DFT results

Within DFT (r2SCAN), SrNi4As2 (space group Cmmm, No. 65) is found to have a color coordinate L* of 79, a CIELAB red-green coordinate a* of -3, a CIELAB b* (+ yellow, − blue) of 10 and a C* (CIELAB color) of 11.
YIr2Sn2 (space group P4/nmm, No. 129) was studied in DFT (r2SCAN), where its color coordinate L* equals 75, its CIELAB red-green coordinate a* equals -1, its CIELAB b* (+ yellow, − blue) equals 6 and its C* (CIELAB color) equals 6.